First-principles data

[DFT (r2SCAN)] AlIn3Pd4(110) (space group P4/mmm, no. 123), slab thickness = 11.1 Å: calculated band gap = 0.00 eV
[DFT (r2SCAN)] In2TaTi3C2(11-20) (space group P3m1, no. 156), slab thickness = 4.7 Å: work function = 3.86 eV
[SG4] BaSn2Te3 (space group P-1), (010) surface, 14.0 Å film: ionization potential = 5.14 eV
[MS-PBEl] Ag4LaMg5 (space group P4/mmm, no. 123): density of states within about 0.4 eV of the Fermi level = 0.439 states/eV per atom
[DFT (PBEsol)] Hf2GaC (space group R-3m), neutral C vacancy, 28-atom cell: density of states within about 0.4 eV of the Fermi level = 0.377 states/eV per atom
[DFT (PBEsol)] RbFeO6I (space group P312), (11-20) surface, 7.5 Å film: largest spin moment on one atom = 3.813 μB
[hybrid DFT (HSE06)] MoSi2-type PdTi2 (space group I4/mmm, no. 139), Pt_Pd, 20% Pt substitution: density of states within about 0.4 eV of the Fermi level = 0.489 states/eV per atom
[sX-LDA] AcAt3(0001) (space group P6_3/m, no. 176), slab thickness = 9.8 Å: electron affinity = 3.15 eV
[DFT (r2SCAN)] ZnBaSeS (space group P2/m, no. 10): shear modulus (Hill average) = 13.94 GPa, Young's modulus (Hill average) = 35.74 GPa, energy of mixing from BaZnSe2 and BaZnS2 in the P42/m structure = -0.574 meV/atom, Poisson's ratio (Hill average) = 0.282, longitudinal speed of sound in a polycrystal = 3.442 km/s, transverse speed of sound in a polycrystal = 1.896 km/s
[hybrid DFT (HSE06)] Rh2Ca2Sb(100) (space group C2/c, no. 15), slab thickness = 4.8 Å: calculated band gap = 0.00 eV
[PET-OMat-S (machine-learned potential)] Sn2Cu3PdCo2 (space group Fmmm, no. 69): bulk modulus = 126 GPa
[PBEsol+D3] Ga2In4TeSe5 (space group P3m1, no. 156), Zn_Ga (next to 1 In and 3 Se), 1/6 substitution (remark: doubtful): net spin moment of the cell = 0.241 μB, largest spin moment on one atom = 0.017 μB
[DFT (PBEsol)] BiCa4Sb3O14 (space group C2/m, no. 12): hole mass (harmonic mean over directions) = 1.606 m_e, energy of mixing from Ca2Bi2O7 and Ca2Sb2O7 in the Imma structure = 10.13 meV/atom
[DFT (PBEsol)] GaInAuCa(110) (space group Cmc2_1, no. 36), slab thickness = 4.2 Å (remark: doubtful): density of states within about 0.2 eV of the Fermi level = 0.803 states/eV per atom
[r2SCAN+D3(BJ)] PbMn2I6 (space group C2/m): magnetic moment = 1.11 μB/atom
[hybrid DFT (HSE06)] AgHS (space group Ama2, no. 40) (remark: doubtful: it relaxed to a cell whose proportions differ from the given one's by over 8%): calculated band gap = 1.91 eV
[DFT (r2SCAN)] MoV8(100) (space group I4/mmm, no. 139), slab thickness = 8.9 Å: mean distance to the nearest neighbour = 2.514 Å, distance between the film's outermost nuclei = 7.165 Å, shortest distance between two atoms = 2.455 Å
[OFR2] RhNiSi4 (space group R-3m) (remark: doubtful: it includes the strain energy of another functional's geometry): formation energy = -0.42 eV/atom
[N12] trirutile VTa2O6 (remark: not the ground state): largest spin moment on one atom = 2.331 μB
[hybrid DFT (HSE06)] Al3Cu2RhHf3 (space group P31m, no. 157), Fe_Rh, 1/6 substitution: substitution energy = 3.42 eV
[DFT (PBEsol)] CoFe2(11-20) (space group P-6m2, no. 187), slab thickness = 3.6 Å: surface energy = 2.88 J/m2
[r2SCAN-L] Zn6SiGe2O12 (space group P1, no. 1): calculated band gap = 2.56 eV
[DFT (PBEsol)] AgAuZrMg (space group F-43m, no. 216), neutral Ag_Mg, 32-atom simulation cell: density of states within about 0.4 eV of the Fermi level = 0.504 states/eV per atom
[DFT (PBEsol)] Ni6CoPt (space group Pmm2, no. 25): density of states within about 0.4 eV of the Fermi level = 1.465 states/eV per atom, spin polarisation near the Fermi level = -65.71 %, largest spin moment on one atom = 1.848 μB
[DFT (r2SCAN)] ZnAg2AsSe3S (space group P1, no. 1): volume = 24.7 Å³/atom
[SevenNet-l3i5 (machine-learned potential)] Ba3Bi4O12 (space group Im-3), neutral Bi interstitial, 38-atom cell, from the pure elements: formation energy = -3.33 eV
[DFT (r2SCAN)] GeSeTe (space group P2_1/m, no. 11), 2D sheet, layer count 1 (remark: doubtful: it includes the strain energy of another functional's geometry): formation energy = -0.03 eV/atom
[hybrid DFT (HSE06)] Sc4Ge2N (space group I4/mmm, no. 139), C_N, 1/5 substitution: density of states within about 0.4 eV of the Fermi level = 0.531 states/eV per atom
[DFT (PBEsol)] chalcopyrite CdSiAs2: formation energy = -0.09 eV/atom [experiment: formation enthalpy = -74.5 kJ/mol]
[vdW-DF] Ti3Si5C8 (space group Pm), Ge substituting for C (site 3 of 8), 1 in 16 (remark: doubtful: it includes the strain energy of another functional's geometry): substitution energy = 3.70 eV
[hybrid DFT (HSE06)] Y8C4Bi(110) (space group C2/m, no. 12), slab thickness = 6.9 Å (remark: doubtful: the gap is so narrow that the bands may be crossed or inverted): calculated smallest direct gap = 0.145 eV
[DFT-LDA] Re2ZnO8 (space group P-3m1, no. 164) (remark: doubtful: it includes the strain energy of another functional's geometry): formation energy = -1.91 eV/atom